OH-terminated amorphous Al2O3 (7.2 OH nm⁻²), surface O atom (bonded to H and Al, and to Ta of the adsorbate; donating an H bond to O; 0.6 Å below the adsorbate-free surface's top heavy atom) beside intact adsorbed Ta(NMe2)5, adsorbed at an areal density of 0.45/nm² by r2SCAN ΔSCF on r2SCAN+rVV10 geometries (remark: its lab check passed, but had no case like this; one small patch, and a learned potential made the glass; the surface is metastable, as it has a lower form; partly dissociated, with a bond stretched by over 18%; at best metastable, as a reacted form is lower; a bond of the surface opens) → O 1s core ionization energy (relative to the vacuum level of the surface with no adsorbate, calibrated using one experimental peak) 536.54 eV, O 1s BE shift from the substrate signal 0.51 eV, initial-state O 1s chemical shift referenced to the substrate signal 0.46 eV, final-state contribution to the O 1s core-level shift relative to the substrate peak 0.05 eV
pristine monoclinic HfO2(-111), O atom (bonded to H and C, and to Hf of the surface; donating an H bond to O) of intact adsorbed EtCOOH, adsorbed at an areal density of 0.76/nm² by r2SCAN ΔSCF on r2SCAN+rVV10 geometries (remark: its lab check passed, but had no case like this; at best metastable, as a reacted form is lower; a bond of the surface opens) → O 1s core ionization energy (relative to the vacuum level of the surface with no adsorbate, calibrated using one experimental peak) 537.71 eV, O 1s BE shift from the substrate signal 2.22 eV, initial-state O 1s chemical shift referenced to the substrate signal 1.19 eV, final-state contribution to the O 1s core-level shift relative to the substrate peak 1.03 eV
OCH3-terminated α-cristobalite SiO2(101) (4.9 OCH3/nm²), O atom (in HO2; bonded to H and O; donating an H bond to O) of reacted O2 (turned into HO2 (with H from the slab, on C)), adsorbed at an areal density of 0.61/nm² by PBEsol ΔSCF on r2SCAN+rVV10 geometries (remark: its lab check passed, but had no case like this; other products may be lower; less sure, as electrons probably drifted into a level that the hole pulls down) → O 1s core ionization energy (relative to the vacuum level of the surface with no adsorbate, calibrated using one experimental peak) 538.16 eV, O 1s BE shift from the substrate signal 1.30 eV
bixbyite-phase In2O3(111) after hydroxylation, with 3.4 OH/nm² in bridging positions, O atom (in C2H6InO3; bonded to 2 O) of the adsorbed product of the step O-InMe2* + O3 → O-InMe(CH2-OOOH)* (earlier: InMe3 binds at O-H and loses Me as CH4), adsorbed at an areal density of 0.56/nm² by HSE06 ΔSCF on r2SCAN+rVV10 geometries (remark: its lab check passed, but had no case like this; the product may have lower forms; less sure, as electrons probably drifted into a level that the hole pulls down) → O 1s core ionization energy (relative to the vacuum level of the surface with no adsorbate, calibrated using one experimental peak) 539.37 eV, O 1s BE shift from the substrate signal 5.54 eV
bare anatase TiO2(101), surface O atom (bonded to 3 Ti, and to Hf of the adsorbate; 0.8 Å below the adsorbate-free surface's top heavy atom) beside intact adsorbed HfCl4, coverage 0.86 per nm² by r2SCAN ΔSCF on r2SCAN+rVV10 geometries (remark: its lab check passed, but had no case like this) → O 1s core ionization energy (relative to the vacuum level of the surface with no adsorbate, calibrated using one experimental peak) 535.69 eV, O 1s BE shift from the substrate signal 0.11 eV, initial-state O 1s chemical shift referenced to the substrate signal 0.01 eV, final-state contribution to the O 1s core-level shift relative to the substrate peak 0.10 eV
bare TiSi2 (001) substrate (C54 phase), O atom (bonded to C, and to Si and Ti of the surface; one of 2 alike) of intact adsorbed Mo(CO)6, adsorbed at an areal density of 0.64/nm² by PBEsol ΔSCF on r2SCAN+rVV10 geometries (remark: its lab check passed, but had no case like this; the thin slab distorts; the surface is metastable, as it has a lower form; at best metastable, as a reacted form is lower) → BE(O 1s) relative to the Fermi edge with single-line experimental calibration 531.83 eV
pristine MgO(100), O atom (bonded to C and Ti, and to Mg of the surface; one of 4 alike) of intact adsorbed Ti(OiPr)4, adsorbed at an areal density of 0.57/nm² by HSE06 ΔSCF on r2SCAN+rVV10 geometries (remark: its lab check passed, but had no case like this) → O 1s core ionization energy (relative to the vacuum level of the surface with no adsorbate, calibrated using one experimental peak) 535.44 eV, O 1s BE shift from the substrate signal 1.74 eV
amorphous Al2O3 film with Mo(110) top and bottom electrodes and 6.2 × 10¹⁴ cm⁻² of extra oxygen, O atom (bonded to 1 Al at 1.78 Å, 2 Mo at 2.02 to 2.15 Å and 1 La at 2.35 Å; bonded to the added La; 1.4 Å outside the electrode's outer plane) at La on Mo's site (0.6 Å outside the electrode's outer plane) in a stack by r2SCAN ΔSCF (remark: atoms' shifts narrowly missed their lab check; one small model of the interface; the stack has a lower, rebuilt form; the oxide's binding energies are probably too high) → O 1s CEBE (zero at E_F, scale calibrated to one measured line) 530.76 eV
OH-terminated amorphous InGaZnO4 (6.9 OH nm⁻²), surface O atom (bonded to H and Ga, and to Ga of the adsorbate; donating an H bond to O; 1.7 Å below the adsorbate-free surface's top heavy atom) beside the adsorbed product of the step O-Ga(NMe2)2* + H2O → O-Ga(NMe2)(OH)* + HNMe2 (earlier: Ga(NMe2)3 monomer binds at O-H and loses NMe2 as HNMe2), adsorbed at an areal density of 0.86/nm² by r2SCAN ΔSCF on r2SCAN+rVV10 geometries (remark: its lab check passed, but had no case like this; one small patch, and a learned potential made the glass; the surface is metastable, as it has a lower form; the product may have lower forms) → O 1s core ionization energy (relative to the vacuum level of the surface with no adsorbate, calibrated using one experimental peak) 536.21 eV, O 1s BE shift from the substrate signal 1.67 eV, initial-state O 1s chemical shift referenced to the substrate signal 0.60 eV, final-state contribution to the O 1s core-level shift relative to the substrate peak 1.07 eV
F- and NH-terminated amorphous Si3N4 (4.3 and 4.3 per nm², respectively), O atom (in O2; bonded to O, and to N of the surface) of reacted O2 (split into O (on N) and O (on Si)), adsorbed at an areal density of 0.86/nm² by PBEsol ΔSCF on r2SCAN+rVV10 geometries (remark: its lab check passed, but had no case like this; one small patch, and a learned potential made the glass; the surface is metastable, as it has a lower form; other products may be lower; less sure, as electrons probably drifted into a level that the hole pulls down) → O 1s core ionization energy (relative to the vacuum level of the surface with no adsorbate, calibrated using one experimental peak) 538.75 eV
hydroxylated bixbyite Y2O3(111), with 3.1 bridging OH per nm², O atom (in C5HF6O2; bonded to C, and to Y of the surface; one of 2 alike) of reacted hexafluoroacetylacetone (enol) (split into C5HF6O2 (on Y) and H (on O)), coverage 0.52 per nm² by HSE06 ΔSCF on r2SCAN+rVV10 geometries (remark: its lab check passed, but had no case like this; other products may be lower; less sure, as electrons probably drifted into a level that the hole pulls down) → O 1s core ionization energy (relative to the vacuum level of the surface with no adsorbate, calibrated using one experimental peak) 536.20 eV, O 1s BE shift from the substrate signal 3.39 eV
hydroxylated monoclinic ZrO2(-111), with 4.5 bridging OH per nm², surface O atom (bonded to H and Zr, and to Si of the adsorbate; 0.9 Å above the adsorbate-free surface's top heavy atom) beside intact adsorbed SiH3(NiPr2), coverage 0.75 per nm² by HSE06 ΔSCF on r2SCAN+rVV10 geometries (remark: its lab check passed, but had no case like this; a bond of the surface opens) → O 1s core ionization energy (relative to the vacuum level of the surface with no adsorbate, calibrated using one experimental peak) 536.76 eV, O 1s BE shift from the substrate signal 2.13 eV
amorphous ZrO2 between TiN(001) electrodes with 5.2 more O per nm², O atom (bonded to 3 Zr at 2.00 to 2.25 Å; 1.9 Å from the defect's centre; 5.3 Å into the amorphous ZrO2 from the electrode's outer plane) at an O vacancy (4.1 Å into the amorphous ZrO2 from the electrode's outer plane) in a stack by PBEsol ΔSCF on r2SCAN geometries (remark: atoms' shifts narrowly missed their lab check; one small model of the interface; includes a wider rearrangement of the stack; atoms move off their sites; a lower structure may be missing; the oxide's binding energies are probably too high) → O 1s CEBE (zero at E_F, scale calibrated to one measured line) 530.01 eV
bare GaAs(110), O atom (bonded to C and Si; one of 2 alike) of intact adsorbed Si(OEt)4, coverage 0.74 per nm² by r2SCAN ΔSCF on r2SCAN+rVV10 geometries (remark: its lab check passed, but had no case like this) → O 1s core ionization energy (relative to the vacuum level of the surface with no adsorbate, calibrated using one experimental peak) 537.86 eV
pristine GaN(10-10), O atom (bonded to C; one of 5 alike) of intact adsorbed Mo(CO)6, adsorbed at an areal density of 1.01/nm² by r2SCAN ΔSCF on r2SCAN+rVV10 geometries (remark: its lab check passed, but had no case like this) → O 1s core ionization energy (relative to the vacuum level of the surface with no adsorbate, calibrated using one experimental peak) 538.54 eV
hydroxylated hexagonal La2O3(0001), with 10.0 OH per nm², surface O atom (bonded to 3 La, and to Al of the adsorbate; 0.3 Å below the adsorbate-free surface's top heavy atom; one of 2 alike) beside the adsorbed product of the step O-H* + O-AlMe(OiPr)* → (O)2Al(OiPr)* + CH4 (earlier: AlMe2(OiPr) monomer binds at O-H and loses Me as CH4), coverage 0.83 per nm² by HSE06 ΔSCF on r2SCAN+rVV10 geometries (remark: its lab check passed, but had no case like this; one of several forms of this termination; the surface is metastable, as it has a lower form; the product may have lower forms; a little less sure, as it converged slowly) → O 1s core ionization energy (relative to the vacuum level of the surface with no adsorbate, calibrated using one experimental peak) 532.65 eV